At the hybrid DFT (HSE06) level, InGa$_3$Al$_2$N$_4$P$_2$ [No. 5] (remark: doubtful: it includes the strain energy of another functional's geometry) shows a ΔH$_{mix}$ relative to Ga$_2$AlN$_2$P (Imm2) and In$_2$AlN$_2$P (Imm2) of 10.13 meV atom⁻¹.
At the hybrid DFT (HSE06) level, In$_3$GaAl$_2$N$_4$P$_2$ [No. 5] (remark: doubtful: it includes the strain energy of another functional's geometry) shows a ΔH$_{mix}$ relative to Ga$_2$AlN$_2$P (Imm2) and In$_2$AlN$_2$P (Imm2) of 11.74 meV atom⁻¹.